## Cd5S4Se (R3m), at 8 GPa
PET-OMat-S (machine-learned potential) results
average volume per atom: 23.9 Å³ per atom

## KLiMgSe2 (I-4m2)
DFT-PBEsol results
average volume per atom: 24.5 Å³ per atom

## orthorhombic VW (Cmme, #67)
DFT (LDA) results
average volume per atom: 14.0 Å³ per atom

## tetragonal AgCu5 (P4/mmm, #123)
EAM (force field) results
average volume per atom: 12.8 Å³ per atom

## AgIBr6 (Fm-3m)
DFT-PBEsol results
average volume per atom: 38.6 Å³ per atom

## trigonal MgYAu2Cd2 (P-3m1, #164)
DFT-PBEsol results
average volume per atom: 20.6 Å³ per atom

## rhombohedral Al5P2As2Sb (R3m, #160), P = 3 GPa
hybrid DFT (HSE06) results
average volume per atom: 22.3 Å³ per atom

## cubic NbOsAs (F-43m, #216)
MACE-MPA-0 (machine-learned potential) results
average volume per atom: 18.2 Å³ per atom